r²SCAN run on cubic hafnium nitride [Fm-3m, #225], shear plane (110), shear direction [1-10], remaining stresses zero finished: bond distance r_Hf–N (bond with the largest elongation, shear strain 0%) = 2.261 angstrom, bond distance r_Hf–N (bond with the largest elongation, shear strain 1.4%) = 2.278 angstrom, bond distance r_Hf–N (bond with the largest elongation, shear strain 3.5%) = 2.304 angstrom, bond distance r_Hf–N (bond with the largest elongation, shear strain 7%) = 2.352 angstrom